DFT results

the reaction AlH2(Me-amd)* → AlH2* + Me-amd* on Ru(0001), Me-amd: N,N'-dimethylacetamidinate
functional: optB88-vdW//rev-vdW-DF2
remark: the same calculation in rev-vdW-DF2 missed its lab check
activation energy from the adsorbed reactant: 0.50 eV
TS energy vs. gas-phase reactant: -3.00 eV